According to r²SCANh, BaNiF6 (space group R-3m) has a calculated bandgap of 3.3 eV.

According to HSE06+D3(BJ), WMo3Se4Te4 (space group P3m1) (+2.25% shear strain between [1-100] and [11-20]) has a calculated bandgap of 0.6 eV.

At the N12 level, AlAu<sub>2</sub>Zr (space group Fm-3m) shows a calculated bandgap of 0.0 eV.

At the HISS+SOC level, SnPdLuLi (space group F-43m) shows a calculated bandgap of 0.4 eV.

At the MS-B86bl level, ZrCu4Al (space group F-43m) shows a calculated bandgap of 0.0 eV.

According to PBEsol+D3(BJ), SnIn<sub>2</sub>ZnO<sub>6</sub> (space group R3) (uniaxial [0001] strain of -1.2%) has a calculated bandgap of 1.2 eV.

At the DFT-HSE06 level, KTaAs2 (space group I-42d) (+1.6% biaxial strain in the (001) plane, other dimensions held) shows a calculated bandgap of 0.9 eV.

According to GW (G0W0 from HSE06), SrB<sub>2</sub>SiS<sub>6</sub> (space group P1) has a calculated bandgap of 4.4 eV.